DFT results

* SnTiS4 (No. 156), neutral S-on-Sn antisite defect (SSn) (site 2 of 2), supercell size: 36 atoms, reference: pure elements: TPSS (remark: doubtful: it includes the strain energy of another functional's geometry) formation enthalpy 2.96 eV
* GeSb4S7 (No. 164), neutral Ge interstitial (Ge_i), supercell size: 36 atoms, reference: pure elements: rev-vdW-DF2 formation enthalpy 1.63 eV